Simulation summary

formula & symmetry & system & theory & magnetocrystalline anisotropy per volume (positive for an easy axis) [MJ/m³] & orbital moment of the most magnetic element [μB] & Poisson's ratio (Hill average) & longitudinal speed of sound in a polycrystal [km/s] & transverse speed of sound in a polycrystal [km/s] & elastic Debye temperature [K] \\
\hline
Mn$_{2}$Co$_{4}$SiGe & P4/nmm, #129 & periodic 2/2 multilayer & DFT-LDA & 0.040 & 0.017 & 0.304 & 6.868 & 3.647 & 550.8 \\